Computed values

transition-state theory on r2SCAN+rVV10 run on bare Ru(0001) slab, reaction Ru(chd)(CO)3 → Ru(chd)(CO)2* + CO* (Ru(chd)(CO)3 = tricarbonyl(1,3-cyclohexadiene)ruthenium) at a full inhibitor layer of pyridine (bound by pyridine → pyridine*; 2.5 per nm²), 10 Pa gas pressure, 1.57 nm² cell (remark: not checked against measurements; from a constrained structure, not a true saddle; the inhibitors move aside, over an unknown barrier; the rate leaves out the wait in a deeper state, so may be far too fast; the top may be a constrained point on the way into the layer; with estimated vibrations) finished: log10 of the site-normalized net reaction rate in s⁻¹ at 150 °C, with competing channels neglected = -8.1, log10 of the site-normalized net reaction rate in s⁻¹ at 250 °C, with competing channels neglected = -7.2, log10 of the site-normalized net reaction rate in s⁻¹ at 350 °C, with competing channels neglected = -6.6
transition-state theory on r2SCAN+rVV10 run on a-SiO2 (4.1 OH/nm²), reaction O-[C3H9Si]* + HfCpCl3 → O-Hf(C5H5)Cl2* + [C3H9Si]Cl (HfCpCl3 = trichloro(cyclopentadienyl)hafnium) at a full inhibitor layer of (dimethylamino)trimethylsilane (bound by SiMe3(NMe2) + H* → SiC3H9* + C2H7N; 2.8 per nm²), 10 Pa gas pressure, 1.45 nm² cell (remark: not checked against measurements; one patch of a glass that a learned potential made; the slab has a lower form; with estimated vibrations) finished: log10 of the site-normalized net reaction rate in s⁻¹ at 150 °C, with competing channels neglected = -19.7, log10 of the site-normalized net reaction rate in s⁻¹ at 250 °C, with competing channels neglected = -16.4, log10 of the site-normalized net reaction rate in s⁻¹ at 350 °C, with competing channels neglected = -14.1